Simulation summary

We ran r2SCAN+rVV10 with HSE06 band edges on F on S's site in InAsS4 [I-4] and found that its (+1/0) donor level above the valence band is 1.34 eV, its (+1/0) donor level below the conduction band is 1.59 eV, its (0/-1) acceptor level above the valence band is 1.48 eV and its (0/-1) acceptor level below the conduction band is 1.46 eV.
We ran DFT-HSE06 on the Al_Ge defect in pseudowollastonite-type barium metagermanate (4e site (0, 0.83, 0.25)) and found that its (+1/0) donor level above the valence band is 1.02 eV, its (+1/0) donor level below the conduction band is 4.39 eV, its (0/-1) acceptor level above the valence band is 1.37 eV and its (0/-1) acceptor level below the conduction band is 4.05 eV.
When the C_P defect in cadmium diphosphide [Pna21] (4a (0.01, 0.73, 0.15)) is calculated with DFT-HSE06, the (+1/0) donor level above the valence band is 0.55 eV, the (+1/0) donor level below the conduction band is 1.57 eV, the (0/-1) acceptor level above the valence band is 0.55 eV and the (0/-1) acceptor level below the conduction band is 1.57 eV.
We ran DFT-HSE06 on the H_i defect in SnRhS [P21/c] and found that its (+1/0) donor level above the valence band is 0.52 eV and its (+1/0) donor level below the conduction band is 0.03 eV.
When Te vacancy in BaSrAg2Te2F2 [P4mm] (site 1a at 0 0 0.81) is calculated with DD-RSH-CAM (remark: further charges may be stable), the (+2/0) transition level above the valence band is 1.02 eV, the (+2/0) transition level below the conduction band is 1.85 eV, the (0/-1) acceptor level above the valence band is 2.44 eV, the (0/-1) acceptor level below the conduction band is 0.42 eV, the (-1/-2) double acceptor level above the valence band is 2.68 eV and the (-1/-2) double acceptor level below the conduction band is 0.19 eV.
When the C_O defect in zinc diselenite [Pbcn] (Wyckoff position 4c at (0, 0.43, 0.25)) is calculated with r2SCAN with HSE06 band edges (remark: further charges may be stable), the (+4/+3) transition level above the valence band is 0.69 eV, the (+4/+3) transition level below the conduction band is 3.72 eV, the (+3/+2) triple donor level above the valence band is 0.89 eV, the (+3/+2) triple donor level below the conduction band is 3.52 eV, the (+2/+1) double donor level above the valence band is 1.42 eV and the (+2/+1) double donor level below the conduction band is 2.99 eV.
We ran DFT-HSE06 on the Al_Mg defect in ordered Mg0.5Zn0.5Se [Cm] (2a (0.25, 0, 0.74)) and found that its (+1/0) donor level above the valence band is 2.96 eV and its (+1/0) donor level below the conduction band is 0.04 eV.
We ran PBE0 on the V_Zr–Si_Hf pair in ordered Hf0.5Zr0.5O2 [Pc] (modeled as an ordered alloy) (remark: the host may rearrange around Si_Hf–v_Zr(-1); Si_Hf–v_Zr(-4) may not be converged; Si_Hf–v_Zr can rearrange into a lower defect) and found that its (-1/-4) transition level above the valence band is 2.01 eV.
We ran DD-RSH-CAM on the Bi_Mo defect in Mo4BiCs5O16 [C2/c] (Wyckoff site 8f, x = 0.21, y = 0.31, z = 0.64) and found that its (0/-1) acceptor level above the valence band is 3.73 eV and its (0/-1) acceptor level below the conduction band is 2.91 eV.
When the O_i defect in strontium gallate [P21/c] is calculated with DFT-HSE06, the (+1/0) donor level above the valence band is 1.04 eV, the (+1/0) donor level below the conduction band is 3.53 eV, the (0/-2) transition level above the valence band is 2.64 eV and the (0/-2) transition level below the conduction band is 1.93 eV.
When N vacancy in BaZrN2 [P4/nmm] (site 2c at 0.25 0.25 0.68) is calculated with DD-RSH-CAM (remark: further charges may be stable), the (+2/+1) double donor level above the valence band is 1.24 eV, the (+2/+1) double donor level below the conduction band is 1.13 eV, the (+1/0) donor level above the valence band is 2.37 eV and the (+1/0) donor level below the conduction band is 0.00 eV.
We ran DFT-HSE06 on La on Ca's site in SrCaSi [Pnma] (remark: further charges may be stable) and found that its (+1/0) donor level above the valence band is 0.86 eV and its (+1/0) donor level below the conduction band is 0.00 eV.
We ran r2SCAN with HSE06 band edges on the Si_B defect in Sr7HfB6O18 [R-3] and found that its (+1/-1) transition level above the valence band is 4.59 eV and its (+1/-1) transition level below the conduction band is 1.53 eV.
We ran r2SCAN with HSE06 band edges on the Mg_Y defect in cubic yttrium sesquioxide [Ia-3] (crystallographic site 24d, x/a = 0.28, y/b = 0, z/c = 0.25) (remark: further charges may be stable) and found that its (0/-1) acceptor level above the valence band is 1.34 eV and its (0/-1) acceptor level below the conduction band is 4.32 eV.
When the Cl_O defect in magnesium diselenite [Pbcn] (Wyckoff position 4c at (0, 0.43, 0.25)) is calculated with r2SCAN with HSE06 band edges (remark: further charges may be stable), the (+1/0) donor level above the valence band is 2.47 eV, the (+1/0) donor level below the conduction band is 1.93 eV, the (0/-1) acceptor level above the valence band is 2.56 eV and the (0/-1) acceptor level below the conduction band is 1.84 eV.
We ran DFT-HSE06 on interstitial H in Ba2TiS4 [P21/m] and found that its (+1/-1) transition level above the valence band is 2.16 eV and its (+1/-1) transition level below the conduction band is 1.14 eV.
We ran r2SCAN with HSE06 band edges on the V_O defect in Sm2O2CN2 [P-3m1] (remark: further charges may be stable; 4f levels left out) and found that its (-1/-2) double acceptor level above the valence band is 4.79 eV and its (-1/-2) double acceptor level below the conduction band is 0.26 eV.
When the Sb_Ag defect in Ag3SbSe4 [Pmn21] (2a (0, 0.16, 0)) is calculated with r2SCAN+rVV10 with HSE06 band edges (remark: further charges may be stable; From another starting structure this defect rearranged the whole cell, so a lower form exists, its energies are upper limits, and its levels may be wrong), the (+2/+1) double donor level above the valence band is 0.82 eV, the (+2/+1) double donor level below the conduction band is 0.06 eV, the (+1/0) donor level above the valence band is 0.86 eV and the (+1/0) donor level below the conduction band is 0.02 eV.
When the H_i defect in trirutile-type lithium hexafluorogermanate is calculated with r2SCAN with HSE06 band edges, the (+1/-1) transition level above the valence band is 6.28 eV and the (+1/-1) transition level below the conduction band is 2.54 eV.
We ran r2SCAN with HSE06 band edges on Mg vacancy in Mg6ZrO8 [Fm-3m] (remark: The perfect crystal gains by a distortion that a defect or a carrier set off in another calculation, so it is probably unstable at 0 K, and these numbers are for the undistorted form) and found that its (-1/-2) double acceptor level above the valence band is 1.62 eV and its (-1/-2) double acceptor level below the conduction band is 4.59 eV.
We ran DFT-HSE06 on Al on Hf's site in HfI4 [C2/c] and found that its (+1/0) donor level above the valence band is 0.29 eV, its (+1/0) donor level below the conduction band is 2.57 eV, its (0/-1) acceptor level above the valence band is 0.91 eV and its (0/-1) acceptor level below the conduction band is 1.95 eV.
When interstitial H in Ca5Ge3O11 [P-1] is calculated with DFT-HSE06, the (+1/-1) transition level above the valence band is 3.69 eV and the (+1/-1) transition level below the conduction band is 1.50 eV.
When the V_Ca defect in CaB4S7 [Pmn21] is calculated with DFT-HSE06 (remark: further charges may be stable), the (+2/-1) transition level above the valence band is 0.88 eV, the (+2/-1) transition level below the conduction band is 2.89 eV, the (-1/-2) double acceptor level above the valence band is 0.93 eV and the (-1/-2) double acceptor level below the conduction band is 2.84 eV.
We ran DFT-HSE06 on the C_N defect in Y3ONS2 [C2/m] and found that its (+3/+2) triple donor level above the valence band is 0.36 eV, its (+3/+2) triple donor level below the conduction band is 2.88 eV, its (+2/+1) double donor level above the valence band is 0.89 eV, its (+2/+1) double donor level below the conduction band is 2.35 eV, its (+1/0) donor level above the valence band is 1.16 eV and its (+1/0) donor level below the conduction band is 2.07 eV.
We ran DD-RSH-CAM on Mg on Al's site in AlSb [F-43m] and found that its (0/-1) acceptor level above the valence band is 0.06 eV and its (0/-1) acceptor level below the conduction band is 1.75 eV.
We ran r2SCAN with HSE06 band edges on the V_Ti defect in sphene (calcium titanosilicate) [C2/c] and found that its (+1/0) donor level above the valence band is 1.99 eV, its (+1/0) donor level below the conduction band is 2.70 eV, its (0/-1) acceptor level above the valence band is 2.01 eV and its (0/-1) acceptor level below the conduction band is 2.68 eV.
When the F_O defect in SnTiCa2Si2O10 [P-1] (Wyck. 2i, x/a = 0.27, y/b = 0.39, z/c = 0.6) is calculated with r2SCAN with HSE06 band edges (remark: further charges may be stable), the (+1/0) donor level above the valence band is 3.90 eV and the (+1/0) donor level below the conduction band is 1.14 eV.
We ran DFT-HSE06 on the F_Se defect in BaB2Se6 [Cmce] (16g (0.21, 0.19, 0.59)) (remark: further charges may be stable) and found that its (+1/-1) transition level above the valence band is 0.89 eV and its (+1/-1) transition level below the conduction band is 1.82 eV.
We ran r2SCAN+rVV10 with HSE06 band edges on the N_O defect in indium(III) formate [P63] (Wyckoff position 6c at (0.02, 0.58, 0.76)) and found that its (+1/-1) transition level above the valence band is 3.57 eV and its (+1/-1) transition level below the conduction band is 3.23 eV.
We ran DFT-HSE06 on the W_Lu defect in WLu2O6 [P2/c] (4g (0.3, 0.32, 0.92)) (remark: further charges may be stable) and found that its (+3/+2) triple donor level above the valence band is 3.11 eV, its (+3/+2) triple donor level below the conduction band is 1.60 eV, its (+2/+1) double donor level above the valence band is 3.33 eV, its (+2/+1) double donor level below the conduction band is 1.38 eV, its (+1/0) donor level above the valence band is 3.88 eV and its (+1/0) donor level below the conduction band is 0.83 eV.
When the Zn_i defect in thortveitite-type dizinc pyrophosphate is calculated with DFT-HSE06 (remark: further charges may be stable), the (+2/0) transition level above the valence band is 4.43 eV and the (+2/0) transition level below the conduction band is 1.50 eV.
We ran r2SCAN with HSE06 band edges on Si vacancy in CaGeSiO5 [C2/c] and found that its (-3/-4) transition level above the valence band is 3.55 eV and its (-3/-4) transition level below the conduction band is 2.18 eV.